DFT results

Within DFT (r2SCAN), Mn1 Nb1 Ru1 Ti1 [Cmm2, #35] is found to have an average volume per atom of 14 Å^3/atom.